Computed values

Formula & System & Theory & Remark & out-of-plane electric field Ez inside the film (negative if antiparallel to P) [MV/cm] \\
\hline
TiN/o-Hf0.5Zr0.5O2/TiN stack in short circuit ((001)-oriented Pca2_1 film, Ti-terminated (111) electrodes) & 8 cation planes thick, ordered alloy, rock-salt TiN strained to fit the film, abrupt single-domain model, polarization counted from cubic fluorite, with Nb in place of all the outermost cations and 1/2 O added for each outermost cation at its top interface, polarized away from the top interface & LDA on r2SCAN+rVV10 geometries & not checked against measurements; the film became distorted at an interface & -6.7 \\
a shorted capacitor of tetragonal (P4mm) BaTiO3 (001) between Cr(001) electrodes & 17 cation planes thick, ending in TiO2, bcc Cr strained to fit the film, abrupt single-domain model & self-consistent HSE06 on r2SCAN+rVV10 geometries & not checked against measurements; sensitive to spin; carriers spilled into the film in r2SCAN+rVV10, so barriers and fields reflect a pinned band edge, not the interface; a hybrid is unreliable in the metal & -2.4 \\
a shorted capacitor of polar (Pca21) HfO2 (001) between B-ended TiB2(0001) electrodes & 8 cation planes thick, AlB2-type TiB2 strained to fit the film, abrupt single-domain model, polarization counted from cubic fluorite & PBEsol on r2SCAN+rVV10 geometries & not checked against measurements & 4.6 \\
shorted capacitor of wurtzite Al0.67Sc0.33N (0001) on Pt(111) and under Zr-ended ZrN(111) & 8 cation planes thick, ordered alloy with zigzag chains of the rarer cation, fcc Pt and rock-salt ZrN strained to fit the film, abrupt single-domain model, polarized toward the top interface & RPBE on r2SCAN+rVV10 geometries & not checked against measurements & -6.8 \\
capacitor at V = 0 (film: wurtzite ZnO (0001), both electrodes: TaC (111) with C termination) & 8 cation layers, mismatch taken up by straining the rock-salt TaC, abrupt interfaces, no domain walls & LDA on r2SCAN+rVV10 geometries & not checked against measurements; carriers spilled into the film in r2SCAN+rVV10, so barriers and fields reflect a pinned band edge, not the interface & 7.9 \\
a shorted capacitor of tetragonal (P4mm) PbZr0.5Ti0.5O3 (001) between Ir-ended IrAl(001) electrodes & 16 cation planes thick, ending in (Zr,Ti)O2 below and PbO above, ordered alloy, CsCl-type IrAl strained to fit the film, abrupt single-domain model, polarized toward the top interface & r2SCAN+rVV10 & not checked against measurements; the electrode is strained by up to 5.7%; sensitive to the k-mesh & -0.3 \\
short-circuited Mo(110)/ZrO2(001)/Mo(110) capacitor with a polar Pca2_1 film & 8 cation planes thick, bcc Mo strained to fit the film, abrupt single-domain model, polarization counted from cubic fluorite, with 1/2 H added for each outermost cation at its top interface, polarized away from the top interface & LDA on r2SCAN+rVV10 geometries & not checked against measurements & -0.8 \\
polar orthorhombic Hf0.5Zr0.5O2(111) thin film (space group Pca2_1) with platinum (111) top and bottom electrodes shorted together & 8 cation planes in the ordered alloy film, lattice mismatch taken up by straining the fcc platinum, sharp-interface monodomain model, polarization relative to the cubic fluorite parent & r2SCAN+rVV10 & not checked against measurements; an electrode reconstructed & -0.1 \\
a shorted capacitor of polar (Pca21) Hf0.5Zr0.5O2 (111) between Ir(111) electrodes & 6 cation planes thick, ordered alloy, fcc Ir strained to fit the film, abrupt single-domain model, polarization counted from cubic fluorite, with 1/2 O removed for each outermost cation at its top interface, polarized away from the top interface & r2SCAN+rVV10 & not checked against measurements & 1.9 \\